DFT results

## LuYLa4O9 [#8], +1% biaxial strain in (100), no Poisson relaxation
PBEsol results
mean nearest-neighbour distance: 2.301 Å
shortest Y–neighbor distance in the first coordination shell: 2.213 Å
first-shell Y bond distance (max.): 2.257 Å

## YSc4In2N7 [Cm], +3.6% uniaxial strain along [010], other dimensions held
PBEsol results
mean nearest-neighbour distance: 2.258 Å
shortest In–neighbor distance in the first coordination shell: 2.232 Å
first-shell In bond distance (max.): 2.416 Å

## FeIrNi2 [P-3m1], on the lattice of FeCoNi2
PBE results
mean nearest-neighbour distance: 2.452 Å
mean distance d_avg of the 12 nearest atoms from the Ir site: 2.536 Å

## SnO2 [P42/mnm], on the lattice of RuO2
PBE results
mean nearest-neighbour distance: 1.950 Å
mean distance d_avg of the 6 nearest atoms from the Sn site: 1.982 Å

## chalcopyrite copper aluminum sulfide [#122], +2% [100] uniaxial strain, lateral dimensions fixed
PBE results
mean nearest-neighbour distance: 2.305 Å
shortest S–neighbor distance in the first coordination shell: 2.292 Å
first-shell S bond distance (max.): 2.344 Å

## CrTaN2 [P4/mmm], on the lattice of TiTaN2
PBE results
mean nearest-neighbour distance: 2.162 Å
mean distance d_avg of the 6 nearest atoms from the Cr site: 2.170 Å

## NbSTe [#187], +3.6% shear, axes [1-100] and [0001]
r²SCAN+D3(BJ) results
mean nearest-neighbour distance: 2.636 Å
shortest Nb–neighbor distance in the first coordination shell: 2.498 Å
first-shell Nb bond distance (max.): 2.778 Å

## ZnSc2Se4 [I-42m], on the lattice of ZnIn2Se4
PBE results
mean nearest-neighbour distance: 2.519 Å
mean distance d_avg of the 4 nearest atoms from the Sc site: 2.581 Å

## Ba2ZrNbO6 [P4/mmm], -2.4% biaxial strain in the (100) plane, other dimensions held
PBEsol results
mean nearest-neighbour distance: 2.176 Å
shortest Zr–neighbor distance in the first coordination shell: 2.013 Å
first-shell Zr bond distance (max.): 2.062 Å

## TiHfSr2O6 [#123], -2.4% biaxial strain in (001), no Poisson relaxation
PBEsol results
mean nearest-neighbour distance: 2.098 Å
shortest Ti–neighbor distance in the first coordination shell: 1.892 Å
first-shell Ti bond distance (max.): 2.009 Å

## TiVO4 [Pc], +2.25% shear strain between [001] and [010]
PBEsol results
mean nearest-neighbour distance: 1.853 Å
shortest Ti–neighbor distance in the first coordination shell: 1.836 Å
first-shell Ti bond distance (max.): 2.156 Å

## GdB5C [#99], cell parameters taken from LaB5C
PBE results
mean nearest-neighbour distance: 1.796 Å
mean distance d_avg of the 24 nearest atoms from the Gd site: 3.011 Å

## ordered In0.4Al0.6As [#5], +2% biaxial strain in (001), no Poisson relaxation
PBE results
mean nearest-neighbour distance: 2.546 Å
shortest Al–neighbor distance in the first coordination shell: 2.504 Å
first-shell Al bond distance (max.): 2.540 Å

## AlGa2YO6 [#8], cell parameters taken from InGa2AlO6
PBEsol results
mean nearest-neighbour distance: 1.874 Å
mean distance d_avg of the 6 nearest atoms from the Y site: 2.195 Å

## ZrVTi2Ge2Si6 [C2], on the lattice of HfZrTi2Ge2Si6
r2SCAN results
mean nearest-neighbour distance: 2.584 Å
mean distance d_avg of the 10 nearest atoms from the V site: 2.713 Å

## selenium [#152], +3% shear, axes [11-20] and [1-100]
PBE+D3(BJ) results
mean nearest-neighbour distance: 2.441 Å
shortest Se–neighbor distance in the first coordination shell: 2.439 Å
first-shell Se bond distance (max.): 2.449 Å